{"formula": "an N dangling bond (backed by two Si) with added H near the interface of Si3N4 on the polar faces of GaN", "case": "3.4 Å into the amorphous Si3N4 from interface 2, the N face, (000-1), of GaN against Si3N4", "xc": "HSE06", "remark": "one site in one model; a lower structure may be missing; not checked against measurements", "EB for H relative to H_i 1.8 Å into a-Si3N4 (EF at GaN midgap, EB > 0 bound) [eV]": 0.21, "binding energy of H relative to an interstitial H 1.8 Å into the amorphous Si3N4, EF at the conduction-band minimum of GaN (positive = bound) [eV]": 0.31}